## hcp Ru in P63/mmc, +0.75% biaxial strain in the (10-10) plane
rSCAN results
density of states within about 0.2 eV of the Fermi level: 0.799 states/eV per atom
mean Fermi velocity: 6.588 10⁵ m/s

## Ge3Si in C2/m, uniaxial strain ∥ [001]: +3%
MACE-MPA-0 (machine-learned potential) results
volume: 22.8 Å³ per atom